DFT results

| formula | space group | system | method | computed energy gap [eV] |
|---|---|---|---|---|
| Ta2Ru3IrAl2 | P4mm | (110) surface, 4.3 Å film | HSE06 | 0.00 |
| Sr2Cu | C2/m | - | r2SCAN | 0.00 |
| Mg3Se2Te(010) slab | Cc, #9 | thickness t = 19.4 Å | r2SCAN | 3.08 |
| Pd2TeSe6 | P-31m | - | HSE06 | 0.00 |
| CuZn8(100) slab | I4/mmm, #139 | thickness t = 8.0 Å | r2SCAN | 0.00 |
| CdSbSe2I | C2/m | - | HISS+SOC | 1.93 |
| FeIr2Co4 | Amm2, #38 | - | PBEsol+DMFT | 0.00 |
| Y2IrNi(110) slab | Fm-3m, #225 | thickness t = 11.9 Å | PBEsol | 0.00 |